Simulation summary

Zr6MnIn2 [No. 189]; LDA; density of states within about 0.4 eV of the Fermi level: 1.129 states/eV per atom
Ta2MoZn2 [No. 127]; BLYP; density of states within about 0.4 eV of the Fermi level: 0.665 states/eV per atom
TiNb2WAl12 [Cmm2], neutral Nb-on-Al antisite (next to 8 Al, 3 Nb and 1 W), 48-atom cell; HSE12s; density of states within about 0.4 eV of the Fermi level: 0.194 states/eV per atom
CaPdAs2 [No. 11], neutral interstitial helium (He_i), calculated in a cell of 32 atoms; rMGGAC; density of states within about 0.4 eV of the Fermi level: 0.332 states/eV per atom